First-principles data

Within DFT (PBEsol), CaLaSi2 (calcium lanthanum silicide) in Pmc2_1, No. 26 is found to have a cell volume per atom of 24 Å³ per atom.
V2CSe2 in R-3m, No. 166 (in the unit cell of Nb2CSe2) was studied in HSE12s, where its calculated Eg equals 0.0 eV.
K2HfF4BrCl in Cm, No. 8 (at p = 3 GPa) was studied in DFT (r2SCAN), where its min. optical phonon freq. at Γ (imag. as negative) equals 37.59 cm⁻¹, its ε∞ (isotropic average) equals 2.547 and its direction-averaged n(0) equals 1.596.
Cd3S2Se in Immm, No. 71 (at p = 0.5 GPa) was studied in DFT-LDA, where its cell volume per atom equals 20 Å³ per atom.
Within hybrid DFT (HSE06), CaPbHf2O6 (calcium lead hafnium oxide) in Imm2, No. 44 is found to have a cell volume per atom of 13 Å³ per atom.
Within DFT-LDA, TiCrSe2 (titanium chromium selenide) in P-31m, No. 162 (remark: doubtful: it includes the strain energy of another functional's geometry) is found to have an alloy formation enthalpy from the P63/mmc parent compounds TiSe and CrSe of 31.84 meV atom⁻¹.
ScGaAlN3 (scandium gallium aluminum nitride) in I4mm, No. 107 (at p = 8 GPa) was studied in DFT (PBEsol), where its calculated Eg^dir equals 0.680 eV.
Within AK13, CdSiGeO5 in C2/c is found to have an ε∞ (isotropic average) of 3.405 and a direction-averaged n(0) of 1.845.
Cd3Zn2STe4 in Cm, No. 8 ((010) in-plane biaxial strain of -1.2%) was studied in DFT (r2SCAN) (remark: without LO-TO splitting), where its highest optical phonon frequency at Γ equals 290 cm⁻¹.
intermetallic DyTi2Co2 in I4/mmm, No. 139 (under uniaxial strain of +1.5% in the [100] direction, other dimensions fixed) was studied in DFT (r2SCAN), where its magnetic moment equals 1.0 μ_B/atom.
Within hybrid DFT (HSE06), Ni2B (dinickel boride) in I4/mcm, No. 140 (at p = 1.5 GPa) (remark: without LO-TO splitting) is found to have a highest optical phonon frequency at Γ of 465 cm⁻¹.
InGa4P2Sb3 in I-4m2, No. 119 was studied in DFT (r2SCAN), where its density equals 5.167 g/cm^3, its average nearest-neighbor distance ⟨dNN⟩ equals 2.550 Å, its a-axis length equals 4.211 Å, its unit-cell parameter c equals 29.75 Å and its average Sb-site bond length (4 nearest neighbors) equals 2.626 Å.
intermetallic Zr2ZnGa3 in R-3m, No. 166 was studied in DFT (PBEsol), where its min. optical phonon freq. at Γ (imag. as negative) equals 83.72 cm⁻¹, its basal-plane resistivity due to electron-phonon scattering at room temperature equals 30.95 μΩ-cm, its ρph(300 K) along c equals 35.22 μΩ-cm, its electron-phonon interaction constant lambda equals 0.166 and its electron mean free path at room temperature equals 7.408 nm.
Within MS-PBEl, ZrTiSi2 (zirconium titanium silicide) in Amm2, No. 38 is found to have a cell volume per atom of 16 Å³ per atom.
Cd3SnSeTe3 in P4/mmm, No. 123 was studied in DFT-LDA (remark: doubtful: it includes the strain energy of another functional's geometry), where its ΔHf equals -0.3 eV per atom.
Within TPSS, WIrO4 (tungsten iridium oxide) in Cmmm, No. 65 is found to have a DOS within ~0.2 eV of EF of 0.252 states/eV per atom.
intermetallic PtNiGa in P6_3/mmc, No. 194 was studied in MACE-MPA-0 (machine-learned potential), where its ΔHf equals -0.5 eV per atom.
Within DFT (PBEsol), intermetallic ScPt2Ga4 in R-3m, No. 166 is found to have a DOS within ~0.2 eV of EF of 0.216 states/eV per atom, an arithmetic mean of the Voigt and Reuss shear moduli of 42.92 GPa, a Hill Young's modulus EH of 116.5 GPa, an elastic stiffness c11 of 210.0 GPa, an elastic stiffness c12 of 123.1 GPa and an elastic stiffness c13 of 87.72 GPa.
intermetallic MgScRh4 in F-43m, No. 216 (in the unit cell of MgLaRh4) was studied in DFT (r2SCAN), where its room-temperature resistivity equals 49 μΩ-cm.
Mg2BeHgZn2Te6 in C2 (+4.5% shear strain between [100] and [010]) was studied in DFT (r2SCAN) (remark: without LO-TO splitting), where its highest optical phonon frequency at Γ equals 427 cm⁻¹.
SrYAgSe3 (strontium yttrium silver selenide) in Cmcm, No. 63 was studied in PET-OMAD-S (machine-learned potential), where its bulk elastic modulus equals 47 GPa.
RbBrF2 in R-3m, No. 166 ((0001) in-plane biaxial strain of -1.5%) was studied in DFT (PBEsol), where its static k value equals 5.
Within DFT (r2SCAN), intermetallic LaLu2In in P4/mmm, No. 123 is found to have an elastic stiffness c13 of 34.99 GPa, an elastic stiffness c33 of 60.56 GPa, an elastic stiffness c44 of 47.82 GPa, a ν (Hill average) of 0.225, a vL (polycrystal) of 3.091 km/s and an isotropic aggregate VS of 1.840 km/s.
Within MACE-MPA-0 (machine-learned potential), intermetallic Li5Zn4 in P-3m1, No. 164 is found to have a ΔHf of -0.2 eV per atom.